KNa₄BaSb₃ (space group P4/mmm, no. 123)
functional: r2SCAN+rVV10
volume: 31 Å³/atom